Simulation summary

WPbS<sub>2</sub>Se<sub>2</sub> in P3m1, #156 by rev-vdW-DF2 => volume 22 Å³/atom
caesium bismuthide in P6<sub>3</sub>/mmc, #194 by PET-MAD-S 1.6 (machine-learned potential) => volume 59 Å³/atom
CH8N4O4Te in P-1, -2% biaxial strain in the (100) plane by rVV10 => volume 9 Å³/atom
C3F6 in P-1, at 4 GPa by r2SCAN+D3(BJ) => lowest optical phonon at the zone centre (negative if imaginary) 59.41 cm⁻¹